First-principles data

When Ag2In (P6_3/mmc, hexagonal) is calculated with DFT (PBE), the mean density of states in a window of roughly ±0.2 eV centred on E_F is 0.259 states/eV per atom.
We ran DFT (PBEsol) on Sb3Se2 (P-42_1m, tetragonal) and found that its mean density of states in a window of roughly ±0.2 eV centred on E_F is 0.368 states/eV per atom.